{"formula": "underdense amorphous InGaZnO4 of density 4.75 g/cm³", "case": "O atom (bonded to 1 In and 3 Ga at 1.92 to 2.51 Å), melt-quench model no. 1, without defects", "xc": "r2SCAN with semicore states", "remark": "such values missed their lab check; a learned potential made the glass", "¹⁷O quadrupolar coupling constant C_Q [MHz]": 3.50}